According to LDA, double perovskite Ba2ScNbO6 (remark: doubtful: it includes the strain energy of another functional's geometry) has an enthalpy of formation of -3.51 eV/atom.